When a (101̄7) slab of lithium lanthanum antimonide (Li₆LaSb₃) (R3̄m, #166) is calculated with r2SCAN, the surface energy γ is 0.58 J/m2. When magnesium gallium oxide (MgGa₁₂O₁₉) (R3̄, #148) is calculated with r2SCAN, the total magnetic moment per atom is 0.00 μB/atom. When MgMnPd (P4/nmm) is calculated with r2SCAN, the total magnetic moment per atom is 0.00 μB/atom. We ran HSE06 on rocksalt PbTe and found that its calculated minimum vertical gap between the valence and conduction bands is 1.16 eV. In experiments on PbTe (Fm-3m), the smallest direct gap is 0.32 eV (rocksalt, 300 K, direct).